First-principles data

crystal & symmetry & method & remark & energy of mixing from ScIn and LuIn in the P4/mmm structure [meV/atom] \\
\hline
Lu3ScIn4 & I4/mmm & WC & doubtful: it includes the strain energy of another functional's geometry & 5.984 \\